* Ag2Pt(NH3)4(C2O4)2 in P21/c: r²SCAN+rVV10 formation energy -0.66 eV per atom